Calculated properties

strontium titanium iridium oxide (SrTiIrO6) (No. 149)
functional: r2SCAN meta-GGA
net magnetic moment per magnetic atom with unconstrained spin directions: 0.00 μB

Cu2FeRh3O7 (P-1)
functional: r2SCAN+U
net magnetic moment per magnetic atom with unconstrained spin directions: 0.00 μB

Ba3SrZn2Ir2O12 (Pn-3m)
functional: r2SCAN meta-GGA
net magnetic moment per magnetic atom with unconstrained spin directions: 0.00 μB

CaCu3O4 (Pm-3n)
functional: r2SCAN+U
net magnetic moment per magnetic atom with unconstrained spin directions: 0.00 μB

manganese(II) oxide (No. 29)
functional: r2SCAN+U
net magnetic moment per magnetic atom with unconstrained spin directions: 0.00 μB

Ca3FeRhO6 (R-3c)
functional: r2SCAN+U
net magnetic moment per magnetic atom with unconstrained spin directions: 0.00 μB

calcium copper cobalt oxide (Ca2Cu5CoO8) (No. 115)
functional: r2SCAN+U
net magnetic moment per magnetic atom with unconstrained spin directions: 0.00 μB

Rh4FeCuLi2O9 (No. 160)
functional: r2SCAN+U
net magnetic moment per magnetic atom with unconstrained spin directions: 0.00 μB

magnesium iron ruthenium oxide (MgFe2RuO6) (No. 146)
functional: r2SCAN meta-GGA
net magnetic moment per magnetic atom with unconstrained spin directions: 0.67 μB

Tc3GaCu3YO12 (No. 148)
functional: r2SCAN+U
net magnetic moment per magnetic atom with unconstrained spin directions: 0.45 μB

copper manganese rhodium oxide (Cu5MnRh6O13) (No. 187)
functional: r2SCAN+U
net magnetic moment per magnetic atom with unconstrained spin directions: 0.00 μB

FeRhO3 (R3c)
functional: r2SCAN+U
net magnetic moment per magnetic atom with unconstrained spin directions: 0.00 μB